First-principles data

Crystal & System & Method & Result \\
\hline
S-substituted polar orthorhombic ZrO₂ (Pca2_1) with S on 1.56% of the anion sites & fully relaxed Zr₃₂O₆₃S supercell & r2SCAN+rVV10 & Q_Bader(Zr), mean 2.68 e; Q_Bader(O), mean -1.34 e; Q_Bader(S), mean -1.12 e \\
antipolar orthorhombic (Pbca) ZrO2 with N on 3.12% of the anion sites and compensating vacancies on 1.56% of the O sites & clamped to the polar phase's (111) plane at +2% biaxial strain, in its own lowest orientation, Zr32O61N2 cell & r2SCAN+rVV10 & Q_Bader(Zr), mean 2.67 e; Q_Bader(O), mean -1.35 e; Q_Bader(N), mean -1.68 e \\